[r²SCAN+rVV10] short-circuited Cr(110)/Hf0.5Zr0.5O2(001)/Cr(110) capacitor with a polar Pca2_1 film, 8 cation planes thick, ordered alloy, bcc Cr strained to fit the film, abrupt single-domain model, polarization counted from cubic fluorite, at the interface that the polarization points away from (remark: not checked against measurements; the electrode is strained by up to 5.4%): density of atomic contacts across the interface between film-side O and electrode-side Cr = 20.2 per nm², length of the shortest contact between oxygen in the film and chromium in the electrode = 1.90 angstrom, average O(film)–Cr(electrode) contact distance = 1.99 angstrom, density of atomic contacts across the interface between film-side Hf and electrode-side Cr = 15.1 per nm², length of the shortest contact between hafnium in the film and chromium in the electrode = 2.84 angstrom, average Hf(film)–Cr(electrode) contact distance = 3.32 angstrom